GaInO4Zn (P2/m, No. 10), substitutional aluminum impurity at the gallium site adjacent to a substitutional nitrogen impurity at the oxygen site, Ga and Zn ordered in rows, charge +2, C1 but nearly Cs symmetry, local vibrational mode: the 3rd highest of 4 found about its light atoms, shared by the defect's Al and N by PBEsol at r²SCAN's lattice (remark: its lab check passed, but had no case like this; the defect has a further local mode, which wasn't calculated) → harmonic wavenumber 749 cm-1
scission of surface-bound CCCHCHC(C)CC into surface-bound CHCHCC and CCCC on Ru(10-15) by harmonic transition-state theory on optB88-vdW//rev-vdW-DF2 (remark: the same calculation in rev-vdW-DF2 missed its lab check on barriers) → log10 of the forward rate constant in s⁻¹ (200 °C) -0.9, log10 of the forward rate constant in s⁻¹ (300 °C) 1.7, log10 of the forward rate constant in s⁻¹ (400 °C) 3.5, log10 of the backward rate constant in s⁻¹ (300 °C, per site at unit coverages) 2.8
dried non-crystalline SiO2 with strained, surface-exposed Si and free OH at an areal density of 1.4 nm⁻², surface Si atom (bonded to 4 O, and to C of the adsorbate; 1.5 Å below the adsorbate-free surface's top heavy atom) beside intact adsorbed 1,3-dimethylimidazol-2-ylidene, areal coverage of 0.69 per square nanometer by r²SCAN on r²SCAN+rVV10 geometries (remark: one small patch, and a learned potential made the glass; the surface is metastable, as it has a lower form) → Bader charge of Si (ground state) 3.18 e, Bader charge of Si (with the core hole, counting its charge) 3.16 e
monoclinic HfO2(-111) hydroxylated to 2.3 bridged and 2.3 terminal OH groups/nm², C atom (in C10H31N5Ta; bonded to 3 H and N; one of 10 alike) of reacted Ta(NMe2)5 (turned into C10H31N5Ta (with H from the slab, on Hf and O)), areal coverage of 0.76 per square nanometer by r²SCAN ΔSCF on r²SCAN+rVV10 geometries (remark: its lab check passed, but had no case like this; other products may be lower) → core-level C 1s binding energy (from the vacuum level of the adsorbate-free surface, calibrated to one measured line) 290.03 eV
β-Si3N4(0001) (6.0 NH2/nm², 6.0 NH/nm²), surface N atom (bonded to 3 H and Si; donating an H bond to Cl, donating an H bond to N; level with the adsorbate-free surface's top heavy atom) beside reacted HCl (split into Cl (with no bond to the surface) and H (on N)), areal coverage of 0.67 per square nanometer by r²SCAN ΔSCF on r²SCAN+rVV10 geometries (remark: its lab check passed, but had no case like this; other products may be lower) → core-level N 1s binding energy (from the vacuum level of the adsorbate-free surface, calibrated to one measured line) 404.67 eV, core-level N 1s binding-energy shift (relative to the substrate's own line) 4.25 eV, initial-state part of the N 1s shift (relative to the substrate's own line) 3.20 eV, final-state (screening) part of the N 1s shift (relative to the substrate's own line) 1.05 eV
diamond cubic Si (Fd-3m), Mn on Si's site, in its lowest form at each charge by DFT-HSE06 → transition level above valence band (+1/0) 0.28 eV, pressure coefficient of the transition level's height above the valence band (+1/0) -4 meV/GPa, pressure coefficient of the transition level's depth below the conduction band (+1/0) -13 meV/GPa; vs expt.: Si (Fd-3m): defect level above the valence band = 0.39 eV (for Mn, substitutional Mn, single donor (0/+) transition)
Sn-doped Rh(111) with 0.25 ML Sn substituted in the surface layer by DFT-PBEsol (remark: the added element's arrangement is assumed) → work function 4.9 eV
detachment of the CCHCHCHCH ring from Mo(cyclo[CCHCHCHCH])* on Mo(110), with both the ring and Mo remaining adsorbed by optB88-vdW//rev-vdW-DF2 (remark: this method puts whole depositions too far uphill) → reaction energy (each species adsorbed separately) -0.08 eV
H-decorated O vacancy near the interface of amorphous Al2O3 on amorphous In3GaZn2O8, z = 0.4 Å into amorphous Al2O3, with z = 0 at interface 2 by DFT-HSE06 (remark: one site in one model; a nearby site is lower; a lower state of another sort isn't counted; includes a wider rearrangement of the stack; a lower structure may be missing; not checked against measurements) → binding energy (positive if bound) relative to a free H atom (Fermi level at the CBM of amorphous In3GaZn2O8) 2.32 eV
In-Ga-Zn oxide (amorphous, 1:2:1 metal atomic ratio), O atom (bonded to 3 In and 1 Ga; 3.45 Å from the defect) at interstitial H (charge +1; as a hydroxyl; nearest metals Zn at 2.4 Å, Ga at 2.4 Å, In at 2.4 Å, Ga at 2.8 Å and In at 2.8 Å) by HSE06 on r²SCAN geometries (remark: such values missed their lab check; a learned potential made the glass) → quadrupole coupling C_Q of ¹⁷O 1.37 MHz
ZB Al0.67Sc0.33N:Ti,C (2.08% of cations replaced by Ti, 2.08% of anions by C), zero pressure, one Al31Sc16TiCN47 SQS by r²SCAN+rVV10 (remark: not checked against measurements) → lattice constant a 4.540 Å
clean W(110) surface, MoCl5 adsorbed on a full inhibitor layer of diethyl sulfide (bound by Et2S → C2H5S* + C2H5*; 2.7 per nm²), cell footprint 1.48 nm², gas pressure set to 10 Pa by transition-state theory on r²SCAN+rVV10 (remark: not checked against measurements; the inhibitors move aside, over an unknown barrier; with estimated vibrations) → log10 of the equilibrium fractional coverage by the intact molecule, ignoring reactions (400 °C) 0.0
NiSi (MnP-type), (101) twin boundary, Al on Si site, ground-state solute position, one solute per 1.01 nm² of boundary by DFT-r2SCAN → shortest Al-Ni distance from the solute 2.39 Å, shortest Al-Si distance from the solute 2.71 Å, Bader charge of the Al solute 1.94 e, Voronoi volume of the Al solute 14.3 Å³
4H-CSi, substitutional molybdenum impurity at the carbon site, lattice site of multiplicity 2 and Wyckoff letter b, bonded to 4 Si, bond lengths averaging 1.88 Å by r²SCAN with HSE06 band edges (remark: such peaks were too low in GaN) → emission peak if radiative (hole capture at charge 0) 1.55 eV
ZrO2 (Pca21), Mn on Zr's site, in the growth that favours it most, with chemical potentials relative to the elements of -2.88 eV for Mn and -7.88 eV for Zr by r²SCAN with HSE06 band edges (remark: a lower state may be missing; not checked against measurements) → formation energy with Fermi level at valence band top (charge +3) 0.15 eV